Computed values

| crystal | space group | system | functional | theoretical band gap E_g [eV] |
|---|---|---|---|---|
| BiRhBaO₆ | P312, No. 149 | - | PBEsol+DMFT | 0.0 |
| NiPtAg12 | P-1 | - | r2SCAN+rVV10 | 0.0 |
| Ga₄NP₂As | P3m1, No. 156 | ordered P3m1 structure with 40% unlike-atom pairs | HSE06 | 0.0 |
| Sn4Ge4SeSTe6 | P-1 | - | HSE12s | 0.4 |
| TaNb2MoS8 | P-6m2 | - | HSE06+D3(BJ) | 0.0 |
| Zr2N2Te | P-3m1 | - | SCAN+rVV10 | 0.0 |
| C₂₀H₁₆Br₄FeS₈Se₈ | P1̄, No. 2 | [010] axis strained uniaxially by +1% | rVV10 | 0.0 |
| RuZr₄Si₄ | C2/m, No. 12 | - | vdW-DF2 | 0.0 |